First-principles data

O-site Cl dopant in amorphous InGaZnO (In/Ga/Zn = 2/3/1), at an O site originally bonded to Ga at 1.88 Å, Ga at 2.02 Å, Zn at 2.12 Å, In at 2.22 Å, Fermi level at the conduction band minimum, against ½Cl2 and ½O2 by r²SCAN (remark: a learned potential made the glass; not checked against measurements; one site in one model) -> formation energy in charge state +1 2.37 eV
methylated amorphous SiO2 (a model of SiOCH), with 2.8 Si-CH3 and 1.4 OH per nm², reaction OH* + aniline → NHPh* + H2O, 1.45 nm² cell by rev-vdW-DF2//r2SCAN+rVV10 (remark: not checked against measurements; one patch of a glass that a learned potential made; the slab may have a lower form) -> E(adsorbed products) − E(separated reactants) -0.17 eV, ΔE$_{rxn}$ (separated reactants → separated products) 0.23 eV, ΔE$_{des}$ (gaseous product) 0.40 eV
CH$_2$F$_2$ adsorbed at the bare ($\bar{1}$11) face of monoclinic ZrO$_2$, coverage 0.75 per nm², intact by HSE06-D3//r2SCAN+rVV10 (remark: not checked against measurements) -> electronic adsorption energy ΔE$_{ads}$, exothermic negative -0.68 eV
wurtzite-phase AlN in which 25% of the cations are replaced by magnesium and 25% by zirconium, with the substituents filling neighboring basal cation layers one by one, stress-free, Al24Mg12Zr12N48 cell by r²SCAN (remark: the same calculation in r2SCAN+rVV10 missed its lab check) -> basal-plane high-frequency permittivity ε$_∞$,11, 3 ∥ c 5.30, ε$_∞$ parallel to c 5.25
low-density amorphous structure of InGaZnO$_4$ at 5.53 grams per cubic centimetre, Zn atom (bonded to 5 O at 1.94 to 2.49 Å), defect-free, quenched sample 6 by r2SCAN with semicore states (remark: such values missed their lab check; a learned potential made the glass) -> ⁶⁷Zn quadrupole coupling constant (C_Q) -18.0 MHz
perovskite SrTiO3 with 1 Ga for Ti and 1 F for O in 8 formula units, lowest arrangement found, stress-free, space group Pm by HSE06 on r2SCAN+rVV10 geometries (remark: not checked against measurements; its symmetry isn't settled) -> calculated E$_g$ 3.40 eV
diamond cubic Si in Fd$\bar{3}$m, fluorine in an interstitial position neighboring carbon in an interstitial position, charge 0, spin 1/2, about Cs symmetry, nucleus: Si with 4 Si at 2.32 to 2.36 Å, 3.29 Å from the atom with the most spin, mean of 2 alike by HSE06 (remark: sensitive to the k-mesh) -> integrated spin magnetization in the atom's Voronoi volume 0.033 electrons, local s-channel spin population (PAW-sphere projection) 0.004 electrons, site-projected net spin of p character (PAW sphere) 0.013 electrons, N$_d$↑ − N$_d$↓ in the atom's PAW sphere 0.001 electrons
substoichiometric polar Pca2_1 ZrO$_2$ with uncompensated oxygen vacancies occupying 4.69% of the O sublattice, stress-free, Zr32O61 cell, uniform polarization reversal through the tetragonal structure by HSE06 on r2SCAN+rVV10 geometries (remark: not checked against measurements) -> energy barrier for polarization reversal 40.3 meV per formula unit
periodic stack of TiO$_2$ and SnO$_2$ (001) layers sharing one rutile lattice, 1 and 3 cation planes in turn, stress-free, space group Cmmm, the ideal rutile cell's axes a ≤ b by PBEsol (remark: the same calculation in PBEsol on the r2SCAN+rVV10 structure missed its lab check) -> aa component of the electronic dielectric tensor 5.00, ε$_∞$ (E ∥ b) 5.00, optical dielectric constant along the c axis 5.63
lone Cu adatom on the Ir-alloyed W(110) surface, with Ir in 25% of top-layer sites by RPBE (remark: the same calculation in r2SCAN+rVV10 missed its lab check on metal adatoms; the added element's arrangement is assumed) -> ΔE$_{ads}$ from the free atom (negative = exothermic) -3.022 eV
the gas-phase dissociative ionization e⁻ + SnMe3Br → SnMe3⁺ + Br + 2 e⁻ by ωB97M-V//ωB97X-D3(BJ) (remark: not checked against measurements) -> thermochemical onset at 0 K 9.95 eV
amorphous In-Ga-Zn oxide (In:Ga:Zn = 1:3:2), Zn atom (bonded to 4 O; 3.82 Å from the defect) at an O vacancy (charge +2; the missing O was bonded to 1 In, 1 Ga and 1 Zn; nearest metals Zn at 2.4 Å, In at 2.9 Å, Ga at 3.2 Å, Ga at 3.3 Å and Ga at 3.4 Å) by LAK on r2SCAN geometries (remark: such values missed their lab check; a learned potential made the glass) -> ⁶⁷Zn quadrupole coupling constant (C_Q) 25.0 MHz
gas-phase reaction TiCl3(OEt) → TiCl3 + OEt by a collision-limit estimate on ωB97M(2)//PBE0-D3(BJ) (remark: not checked against measurements) -> log10(k∞,max/s⁻¹) at 200 °C -25.6, log10(k∞,max/s⁻¹) at 300 °C -17.7, log10(k∞,max/s⁻¹) at 400 °C -12.2
bare amorphous Al2O3, Cl atom (in Cl2Si; bonded to Si; one of 2 alike) of reacted SiCl4 (split into Cl2Si (on O) and 2 × Cl (on Al)), coverage 0.90 per nm² by PBEsol ΔSCF on r2SCAN+rVV10 geometries (remark: its lab check passed, but had no case like this; one small patch, and a learned potential made the glass; other products may be lower) -> Cl 2p3/2 binding energy (referenced to the vacuum level of the adsorbate-free surface, calibrated to one measured line) 206.45 eV
ferroelectric orthorhombic HfO$_2$, scandium substituting for hafnium, in its lowest form at each charge by HSE06 (remark: not checked against measurements) -> variation in defect formation energy with Fermi level at the top of the valence band, charge state -1, isotropic volume change of -1.5% 19 meV, variation in defect formation energy with Fermi level at the top of the valence band, charge state -1, isotropic volume change of +1.5% -17 meV, formation enthalpy change of the defect in charge state -1 with -2% equibiaxial strain in the (001) plane, Fermi energy at the valence-band edge -24 meV, formation enthalpy change of the defect in charge state -1 with +2% equibiaxial strain in the (001) plane, Fermi energy at the valence-band edge -13 meV, ΔE^f (q = -1, E$_F$ = E$_v$, σ ∥ [100], ε = -1%) -22 meV, ΔE^f (q = -1, E$_F$ = E$_v$, σ ∥ [100], ε = +1%) 20 meV
amorphous In-Ga-Zn-O (In:Ga:Zn = 2:1:1), Ga atom (bonded to 4 O; 2.67 Å from the defect) at an O vacancy holding one H (charge +1; as H on metal; the missing O was bonded to 2 In and 1 Ga; nearest metals In at 2.1 Å, In at 2.4 Å, Zn at 2.6 Å, Ga at 2.7 Å and Zn at 3.1 Å) by HSE06 on r2SCAN geometries (remark: such values missed their lab check; a learned potential made the glass; the sign means little, as η is near 1) -> NQCC C_Q for Ga-71 -30.4 MHz